| Compound | System | Theory | Remark | Result |
|---|---|---|---|---|
| bare Co(0001) surface | reaction H2 → H* + H*, surface cell area 0.84 nm² | RPBE//r2SCAN+rVV10 | r2SCAN+rVV10 missed its lab check on barriers | ETS − EIS, with the adsorbed state as initial state (IS) 0.07 eV; transition-state level, with the zero of energy at the separated reactants 0.06 eV |
| Si(100)-(2×1), with one H on each dimer atom | reaction Si-H* + BCl3 → Si-BCl2* + HCl (ligand exchange on a hydrogen-ended surface), 1.18 nm² cell | HSE06-D3(BJ)//r2SCAN+rVV10 | not checked against measurements | surface reaction barrier from the adsorbed reactant, E_act 1.46 eV; ΔE‡ measured from the infinitely separated reactants 1.10 eV; ΔE‡_rev (adsorbed products) 0.87 eV; overall reaction barrier, maximum energy rise from any state to a subsequent state, including product desorption 1.46 eV |
| amorphous SiO2 surface with 4.1 OH nm⁻² | etch step (*O)2SiF2 + HF(g) + H2O(g) → (*O)SiF3 + *OH + H2O(g) (HF breaking the Si-O back bond, with H2O as the proton's relay; once the site has reacted with 1 HF), Si site, starting bonds (Å): F 1.57, F 1.58, O 1.59, O 1.61, cell 1.45 nm² | HSE06-D3(BJ)//r2SCAN+rVV10 | r2SCAN+rVV10 missed its lab check on barriers; one patch of a glass that a learned potential made; one site of one small amorphous model; the surface is metastable, as it has a lower form | forward activation barrier starting from the adsorbed reactant 0.61 eV; relative energy of the transition state, with the separated reactants as zero -0.74 eV; barrier for the reverse step, starting from the adsorbed products 0.31 eV; overall activation energy with desorption included, taken as the largest climb from any state to a later one 0.79 eV |
| a-HfO2 with a surface OH coverage of 6.7 per nm² | reaction O-H* + Hf(OtBu)4 → O-Hf(OtBu)3* + tBuOH (Hf(OtBu)4 = tetrakis(tert-butoxo)hafnium) at a full inhibitor layer of aniline (bound by aniline + OH* → C6H6N* + H2O; 4.2 per nm²), surface cell area 1.19 nm² | HSE06-D3(BJ)//r2SCAN+rVV10 | not checked against measurements; a surface atom is drawn up, over an unknown barrier; an unconfirmed saddle; crowded by its periodic images; one patch of a glass that a learned potential made | ETS − EIS, with the adsorbed state as initial state (IS) 2.66 eV |
| (001)-(2×1) surface of Si0.5Ge0.5 strained to silicon (−2.0%), hydrogen-terminated away from the reaction site | reaction Ge2H6(g) → GeH3* + GeH3* (dissociative adsorption; GeH3 goes to the Si atom and GeH3 to the Ge atom) at the two atoms of one dimer (bare Si and bare Ge), 2.36 nm² supercell | RPBE//r2SCAN+rVV10 | r2SCAN+rVV10 missed its lab check on barriers; a lower path may exist; one random arrangement of the alloy | surface reaction barrier from the adsorbed reactant, E_act 0.62 eV; ΔE‡ measured from the infinitely separated reactants 0.82 eV; effective energy barrier (largest climb from any state to any later state on the path) 0.82 eV |
| clean Si(001)-(2×1) | reaction GeH4(g) → GeH3* + H* (dissociative adsorption; GeH3 goes to the Ga atom and H to the Si atom) at the two atoms of one dimer (bare Si and bare Ga), 2.36 nm² supercell | HSE06-D3(BJ)//r2SCAN+rVV10 | r2SCAN+rVV10 missed its lab check on barriers | surface reaction barrier from the adsorbed reactant, E_act 0.66 eV; ΔE‡ measured from the infinitely separated reactants 0.15 eV; Ea,rev 1.83 eV; effective energy barrier (largest climb from any state to any later state on the path) 0.66 eV |
| bare Pt(111) surface | reaction Mo(cht)(CO)3 → C10H7MoO3* + H* (by C-H scission; Mo(cht)(CO)3 = tricarbonyl(cycloheptatriene)molybdenum), surface cell area 1.07 nm² | RPBE//r2SCAN+rVV10 | r2SCAN+rVV10 missed its lab check on barriers; a lower, reacted state exists; crowded by its periodic images; its electronic state is in doubt; the adsorbed molecule has a nearly broken bond | ETS − EIS, with the adsorbed state as initial state (IS) 1.24 eV |
| bare Cu(111) | reaction Mo(NMe2)4 → C8H23MoN4* + H* (by C-H scission; Mo(NMe2)4 = tetrakis(dimethylamido)molybdenum), 0.88 nm² cell | RPBE//r2SCAN+rVV10 | r2SCAN+rVV10 missed its lab check on barriers; crowded by its periodic images | ETS − EIS, with the adsorbed state as initial state (IS) 0.56 eV; transition-state level, with the zero of energy at the separated reactants 2.45 eV |
| hydrogenated amorphous silicon carbonitride (SiCN:H) with 21% H (modelled as Si46N32C26H28) | reaction Si-H + HF → Si-F + H2 of one molecule with one Si-H bond, at the bond with the lowest transition state found | rev-vdW-DF2 on r2SCAN+rVV10 geometries | barely checked against measurements; the glass is a bond-switching model; this glass's gap and easiest reactions may be those of defects; probably about 0.2 eV too low, to judge by coupled cluster on molecules; a higher saddle may lie on the way | activation energy relative to the molecule's lowest-energy state next to the bond 0.63 eV |
| Ge(100)-(2×1):Cl with one Cl on each dimer atom | etch step (*Ge)2GeCl2 + HCl(g) → (*Ge)GeCl3 + *GeH (HCl breaking the Ge-Ge back bond; once the site has reacted with 1 Cl2), 1.28 nm² supercell | HSE06-D3(BJ)//r2SCAN+rVV10 | r2SCAN+rVV10 missed its lab check on barriers; a lower path may exist; includes the strain of a crowded layer | forward activation barrier starting from the adsorbed reactant 1.15 eV; relative energy of the transition state, with the separated reactants as zero 0.98 eV; reverse reaction barrier 1.49 eV; overall activation barrier (maximum energy increase from any state to a subsequent one) 1.15 eV |
| bare Ir(111) surface | reaction Co(C5H5)(CO)* → Co(C5H5)* + CO* (further dissociation; following CoCp(CO)2 → Co(C5H5)(CO)* + CO*; the grafted Co is bonded to three Ir of the surface), 1.02 nm² supercell | RPBE//r2SCAN+rVV10 | not checked against measurements; a structure isn't fully relaxed; other bonds change too; the saddle may be that of another motion | Ea (relative to the path's starting point) -0.02 eV; effective energy barrier (largest climb from any state to any later state on the path) 0.01 eV |
| clean TiN(100) | reaction GaMe3 → C3H8Ga* + H* (by C-H scission, on the surface's metal atoms; GaMe3 = trimethylgallium), surface cell area 1.16 nm² | r2SCAN+rVV10 | this method missed its lab check on barriers | ETS − EIS, with the adsorbed state as initial state (IS) 1.85 eV; transition-state level, with the zero of energy at the separated reactants 0.28 eV |
| AlN(0001) with 3/4 ML NH2 and 1/4 ML NH3 on the top-layer Al atoms | reaction Mo(MeCp)(CO)2(NO) → Mo(MeCp)(CO)(NO)* + CO (Mo(MeCp)(CO)2(NO) = dicarbonyl(methylcyclopentadienyl)(nitrosyl)molybdenum), surface cell area 1.00 nm² | rev-vdW-DF2//r2SCAN+rVV10 | r2SCAN+rVV10 missed its lab check on barriers; the polar slab has an unscreened field | ETS − EIS, with the adsorbed state as initial state (IS) 1.74 eV; transition-state level, with the zero of energy at the separated reactants 1.14 eV |
| otherwise H-passivated 4H-SiC(000-1) surface with bilayer-high steps | reaction SiCl3CH3(g) → SiCl2CH3* + Cl* (dissociative adsorption; SiCl2CH3 goes to the C atom and Cl to the Si atom) at an atom of a step's edge and a top atom bonded to it (bare Si and bare C), 2.62 nm² supercell | r2SCAN+rVV10 | this method missed its lab check on barriers | surface reaction barrier from the adsorbed reactant, E_act 0.19 eV; ΔE‡ measured from the infinitely separated reactants -0.35 eV; Ea,rev 2.88 eV; effective energy barrier (largest climb from any state to any later state on the path) 0.19 eV |
| Ge(001)-(2×1), bare except at the reaction site | reaction Cl* + H* → HCl(g) (recombinative desorption) at the two atoms of one dimer (Ge-Cl and Sn-H), 2.56 nm² supercell | RPBE//r2SCAN+rVV10 | r2SCAN+rVV10 missed its lab check on barriers | ΔE‡ 1.28 eV; ΔE‡_rev (adsorbed products) 0.33 eV; overall reaction barrier, maximum energy rise from any state to a subsequent state, including product desorption 1.28 eV |
| amorphous Si2N2O with surface coverages of 1.7 nm⁻² for NH2, 3.4 nm⁻² for OH and 3.4 nm⁻² for NH | reaction N-H* + SnCl4 → N-SnCl3* + HCl, surface cell area 1.18 nm² | rev-vdW-DF2//r2SCAN+rVV10 | r2SCAN+rVV10 missed its lab check on barriers; a higher saddle may lie on the way; its edge-sharing tetrahedra may be unusually reactive; one patch of a glass that a learned potential made; the slab has a lower form | ETS − EIS, with the adsorbed state as initial state (IS) 0.83 eV; transition-state level, with the zero of energy at the separated reactants -0.27 eV |
| hydroxylated ZrO2(-111) in the monoclinic phase, with 4.5 bridging OH/nm² | reaction O-H* + MoO2Br2 → O-MoO2Br* + HBr, surface cell area 1.33 nm² | HSE06-D3(BJ)//r2SCAN+rVV10 | r2SCAN+rVV10 missed its lab check on barriers; includes a rearrangement of the surface; the adsorbed molecule has a nearly broken bond | ETS − EIS, with the adsorbed state as initial state (IS) 0.66 eV |
| β-Si3N4(0001) with 6.0 NH2 and 6.0 NH per nm² | reaction N-H* + N-SiH2Cl* → (N)2SiH2* + HCl (later ligand exchange; following N-H* + SiH2Cl2 → N-SiH2Cl* + HCl; the grafted Si is bonded to one NH of the surface), 1.50 nm² cell | RPBE//r2SCAN+rVV10 | r2SCAN+rVV10 missed its lab check on barriers; may be largely strain | ΔE‡ 1.59 eV |
| bare Mo(110) surface | etch step CH3Cl(g) → CH3 (on 3 Mo) + Cl (on 3 Mo) (CH3Cl breaking its C-Cl bond), 1.12 nm² supercell | RPBE//r2SCAN+rVV10 | not checked against measurements; its electronic state is in doubt | forward activation barrier starting from the adsorbed reactant 0.16 eV; relative energy of the transition state, with the separated reactants as zero 0.15 eV; reverse reaction barrier 2.43 eV |
| Cu2O(100) with 5.6 bridging OH per nm² (a model of copper's native oxide) | reaction C6H11O* + H2 → C6H12O + H* at a full inhibitor layer of 3-hexyne (bound by hexyne + H* → C6H11*; 2.8 per nm²), 1.43 nm² cell | r2SCAN+rVV10 | this method missed its lab check on layers' densities and losses; an unconfirmed saddle | ETS − EIS, with the adsorbed state as initial state (IS) 1.01 eV; transition-state level, with the zero of energy at the separated reactants 0.96 eV |
| hydroxylated alpha-Al2O3 (0001) surface with 15.3 bridging OH groups per square nanometre | reaction O-H* + O-SiH2(NHtBu)* → (O)2SiH2* + tBuNH2 (later ligand exchange; following O-H* + SiH2(NHtBu)2 → O-SiH2(NHtBu)* + tBuNH2; the grafted Si is bonded to one O of the surface), 1.37 nm² supercell | ωB97M-V//r2SCAN+rVV10 | r2SCAN+rVV10 missed its lab check on barriers; a higher saddle may lie on the way | ΔE‡ 0.99 eV |
| bare Ru(0001) surface | reaction EtOH → C2H5O* + H* (by C-H scission; EtOH = ethanol), surface cell area 1.01 nm² | RPBE//r2SCAN+rVV10 | r2SCAN+rVV10 missed its lab check on barriers | ETS − EIS, with the adsorbed state as initial state (IS) 0.86 eV; transition-state level, with the zero of energy at the separated reactants 0.88 eV |
| GaAs(110) with full OH coverage of the surface Ga sites and full H coverage of the surface As sites (one per site) | reaction O-H* + Hf(NMe2)4 → O-Hf(NMe2)3* + HNMe2 (first ligand exchange), 1.35 nm² supercell | rev-vdW-DF2//r2SCAN+rVV10 | r2SCAN+rVV10 missed its lab check on barriers; a barrierless path may exist; a lower path may exist | surface reaction barrier from the adsorbed reactant, E_act 0.01 eV; ΔE‡ measured from the infinitely separated reactants -1.05 eV; ΔE‡_rev (adsorbed products) 0.76 eV; overall reaction barrier, maximum energy rise from any state to a subsequent state, including product desorption 0.59 eV |
| bare W(110) surface | reaction Ru(EtCp)(dmpd) → C14H19Ru* + H* (by C-H scission; Ru(EtCp)(dmpd) = (2,4-dimethylpentadienyl)(ethylcyclopentadienyl)ruthenium), surface cell area 1.13 nm² | r2SCAN+rVV10 | this method missed its lab check on barriers; crowded by its periodic images; from a constrained structure, not a true saddle; the adsorbed molecule has a nearly broken bond | ETS − EIS, with the adsorbed state as initial state (IS) 2.24 eV |
| β-Ga2O3(010), hydroxylated, terminal OH 5.8 nm⁻², bridging OH 5.8 nm⁻² | reaction O-ZnEt* + H2O → O-Zn(OH)* + C2H6 (co-reactant's ligand exchange; following O-H* + ZnEt2 → O-ZnEt* + C2H6; the grafted Zn is bonded to one O and two OH of the surface), 1.37 nm² supercell | ωB97M-V//r2SCAN+rVV10 | r2SCAN+rVV10 missed its lab check on barriers; the barrier may be largely the molecule's release from another site | surface reaction barrier from the adsorbed reactant, E_act 0.65 eV; ΔE‡ measured from the infinitely separated reactants -0.13 eV; ΔE‡_rev (adsorbed products) 1.24 eV |